| formula | space group | case | method | substitution energy [eV] |
|---|---|---|---|---|
| Nb5Cu4Si4 | I4/m | Ag substituting for Cu, 1 in 12 | PBEsol | 0.93 |